Calculated properties

Within DFT-r2SCAN, Si3Ge (P-4m2) doped with vanadium to 7.5×10²⁰ cm⁻³ (2.08% of the silicon sites) (ordered alloy, periodic array of neutral dopants, site beside 2 Si and 2 Ge, at the undoped r2SCAN lattice, second-lowest competing form, site symmetry mm2) (remark: not checked against measurements) is found to have an energy difference from the preferred form (site symmetry mm2) of 0.04 eV, a mean V nearest-neighbour bond length of 2.461 angstrom, a shortest V nearest-neighbor distance of 2.455 angstrom, a maximum nearest-neighbor (NN) distance d_max of V of 2.467 angstrom, a displacement of the V atom from its ideal lattice site of 0.03 angstrom and a M_tot per dopant of 2.53 μ_B.